Q: What does LAK on r2SCAN geometries give for wz-CdS (P6_3mc) with 2.78% I substitution on the S sublattice, 5.5×10²⁰ cm⁻³ (regular array of uncharged dopant atoms, r2SCAN+rVV10-optimized cell of the undoped host, spin-orbit effects omitted) (remark: not checked against measurements)?
A: The E_F − E_C (undoped host with the same number of electrons in jellium) is 0.887 eV.

Q: What does RPBE on r2SCAN geometries give for W in solid solution in Al1 Mo3 (space group Pm3̄n) (rich limits from the elemental reference phases or the onset of spontaneous vacancy formation, neglecting secondary compound phases) (remark: the same calculation in r2SCAN missed its lab check)?
A: The equilibrium activation energy for diffusion by the Mo vacancy mechanism, relative to its most stable site (Mo-rich limit) is 6.31 eV and the Q (V_Mo mechanism, equilibrium, Al-rich, from the most stable site) is 6.01 eV.

Task: estimate the rev-vdW-DF2//r2SCAN+rVV10 result for the reaction In* + 3 F* + 3 Hacnac(g) → In vacancy + In(acnac)3(g) + 3 HF(g) (acnac = 4-iminopent-2-en-2-olate) at a top In atom (originally bonded to 6 F) on InF₃(011̄2) (cell area 1.17 nm²) (remark: r2SCAN+rVV10 missed its lab check on which materials etch).
Answer: overall ΔE per removed atom 3.43 eV

Task: estimate the PBEsol result for a foreign Co atom on the (111) crystal face of Pt (space group Fm3̄m) (surface: vicinal (332) (unreconstructed), step: B (close-packed, triangular microfacet), terrace width: 12.8 Å, coverage: 1 Co/8.3 Å of step, configuration: step-attached adatom).
Answer: vertical position with respect to the bulk-terminated step edge (positive upward) -0.29 Å, lateral distance from the unrelaxed step edge (positive towards the lower terrace) 2.08 Å and shortest Co-Pt interatomic distance 2.40 Å